We ran SevenNet-0 (machine-learned potential) on YAlNb₂O₈ (C2, No. 5) and found that its B_0 is 169 GPa.
When a (100)-oriented surface of Cs₂PtH₄ (P4₂/mnm, No. 136) (15.2 Å thick film) is calculated with DFT-HSE06, the extent of the slab's atomic coordinates along the surface normal is 14.44 Å and the shortest interatomic distance is 1.639 Å.
When SrSn₂O₃ (Cmcm, No. 63) is calculated with DFT-r2SCAN, the electron band mass is 0.18 m_e.
We ran DFT-HSE06 on the (110) surface of VRh3Ga2 (P4/mmm) (4.0 Å film) and found that its calculated E_gap is 0.00 eV.
When ordered Ba₀.₅Sr₀.₅AuAs₀.₅P₀.₅ (C222₁, No. 20) is calculated with PET-MAD-S 1.6 (machine-learned potential), the S-wave velocity of the polycrystalline material is 1.973 km/s and the θ_D from the mean sound velocity is 222.6 K.
When Mn3B2 (P4/mbm) is calculated with DFT-r2SCAN, the cell length a is 5.469 Å and the c-axis lattice parameter is 2.959 Å.
We ran r2SCAN+D3(BJ)-ATM on the point defect Se_P (site 3 of 6) in ordered Ga₀.₇₅Al₀.₂₅P₀.₇₅As₀.₂₅ (Pmm2, No. 25) (site fraction 1/12) and found that its substitutional energy is 0.96 eV.
When the point defect Hf_W (site 1 of 2) in ordered W₁.₅Mo₁.₅Al (Pmm2, No. 25) (site fraction 1/12) is calculated with DFT-PBEsol, the average DOS within approximately ±0.4 eV of the Fermi level is 0.398 states/eV per atom.
When the point defect Al_Co⁰ (site 4 of 4) in TiNbCo₈Al₂ (P3m1, No. 156) (36 atoms/cell) is calculated with BEEF-vdW, the average DOS within approximately ±0.4 eV of the Fermi level is 1.200 states/eV per atom, the spin polarization near E_F is -28.97 %, the total magnetic moment per cell is 19.47 μ_B and the largest local magnetic moment (spin contribution) is 1.316 μ_B.
When Cd substituting for In in Y3Rh2AuIn3 (P-62m) (5.56% Cd) is calculated with DFT-r2SCAN (remark: doubtful: differences from other cells or methods may come from unequal k-meshes, smearings or other settings), the average distance from the dopant site to its 4 nearest neighbors is 2.845 Å.
When the point defect W_Ti (site 1 of 2) in ordered Hf₀.₂₅Zr₀.₂₅Ti₀.₅Si₂ (Pm, No. 6) (site fraction 1/4) is calculated with DFT-r2SCAN, the cell length a is 7.193 Å, the lattice constant b is 3.606 Å, the c-axis lattice parameter is 7.316 Å, the average distance from the dopant site to its 10 nearest neighbors is 2.715 Å and the lattice volume change on a per-atom basis is -0.488 %.
We ran DFT-HSE06 on CoPtO3 (Cmmm) and found that its largest local magnetic moment (spin contribution) is 2.740 μ_B.
When the point defect Zr_Hf in HfRhNiZn (I4̄m2, No. 119) (site fraction 1/8) is calculated with TM, the average DOS within approximately ±0.4 eV of the Fermi level is 0.394 states/eV per atom.
When the (10-10) surface of Sr2Zn6Ga3 (P-62m) (20.0 Å film) is calculated with r2SCAN+D3(BJ)-ATM (remark: doubtful: it includes the strain energy of another functional's geometry), the surface energy σ is 0.88 J/m².
When a (110)-oriented surface of Co₃Pt₄Cu (P4/mmm, No. 123) (9.5 Å thick film) is calculated with DFT-r2SCAN, the average nearest-neighbour interatomic distance is 2.614 Å, the extent of the slab's atomic coordinates along the surface normal is 7.684 Å and the shortest interatomic distance is 2.585 Å.
We ran rev-vdW-DF2 on ZrHf₂Se₆ (P3̄1m, No. 162) and found that its volume is 24.9 Å³ per atom.
We ran PBEsol+D3(BJ) on a (110)-oriented surface of MgGa₂ (I4/mmm, No. 139) (4.3 Å thick film) (remark: doubtful: it includes the strain energy of another functional's geometry) and found that its surface energy σ is 1.02 J/m².
When a sheet of ZnSbI (Cmcm, No. 63) (1-layer slab) is calculated with PBEsol+D3(BJ), the calculated lowest direct band-gap energy E_dir is 0.740 eV.
We ran BEEF-vdW on a (0001) film of TaNi3 (about 13 Å thick, with Co for the outermost Ni) and found that its vacuum work function is 5.26 eV.
When La₄RuAu (C2/c, No. 15) is calculated with SG4, the average DOS within approximately ±0.4 eV of the Fermi level is 1.093 states/eV per atom.
When the point defect Al_Co in La₅Co₂Te (Fmmm, No. 69) (site fraction 1/8) is calculated with DFT-PBEsol, the cell length a is 11.13 Å, the lattice constant b is 11.23 Å, the c-axis lattice parameter is 13.74 Å, the average distance from the dopant site to its 9 nearest neighbors is 3.128 Å and the lattice volume change on a per-atom basis is 2.371 %.
We ran GAM on the point defect Ca_Sr⁰ in SrCaZn₂As₃ (P1̄, No. 2) (relative to the pure elements, supercell of 28 atoms) (remark: doubtful: it includes the strain energy of another functional's geometry) and found that its E_form is 0.05 eV.
We ran DFT-HSE06 on a (100)-oriented surface of MgAuZn₂ (I4/mmm, No. 139) (4.0 Å thick film) (remark: doubtful: it includes the strain energy of another functional's geometry) and found that its surface energy σ is 0.90 J/m².
When Hf substituting for Ta in K3Ta2BiO9 (P-3m1) (1 in 4) is calculated with DFT-r2SCAN, the cell length a is 5.758 Å, the c-axis lattice parameter is 7.067 Å, the average distance from the dopant site to its 6 nearest neighbors is 2.062 Å and the lattice volume change on a per-atom basis is 1.834 %.
When Ba₆Au₃Cu₉Zn₂As₁₀ (C2, No. 5) (near configuration) is calculated with PET-MAD-S 1.6 (machine-learned potential), the pair association energy (negative favors association) is 0.189 eV.
We ran TASK on xenotime-type dysprosium arsenate and found that its calculated E_gap is 0.00 eV.
When the point defect Sᵢ⁰ in Ca₃Sc₃ZnS₈ (R3̄m, No. 166) (relative to the pure elements, supercell of 60 atoms) is calculated with DFT-HSE06 (remark: doubtful: it includes the strain energy of another functional's geometry), the E_form is 1.37 eV.
When a (100)-oriented surface of Au₄In₂SnSb (I4/mmm, No. 139) (11.2 Å thick film) is calculated with DFT-r2SCAN, the average nearest-neighbour interatomic distance is 2.783 Å, the extent of the slab's atomic coordinates along the surface normal is 8.626 Å and the shortest interatomic distance is 2.715 Å.
When Cu substituting for Pd (site 4 of 7) in Pt5Pd7 (Cm) (1 in 21) is calculated with DFT-r2SCAN, the average DOS within approximately ±0.4 eV of the Fermi level is 1.496 states/eV per atom.
When BaSbSe₂F (P2₁/c, No. 14) is calculated with HSE12+SOC (remark: doubtful: differences from other cells or methods may come from unequal k-meshes, smearings or other settings), the reciprocal of the direction-averaged inverse hole effective mass is 1.651 m_e.
When the (010) surface of FeCo6Ga5 (Cmmm) (6.0 Å film) is calculated with DFT-r2SCAN (remark: doubtful), the vacuum work function is 4.69 eV.
We ran SOGGA11 on the point defect Zr_Ti in HfTiN₂O (I4mm, No. 107) (site fraction 1/5) and found that its substitutional energy is -0.89 eV.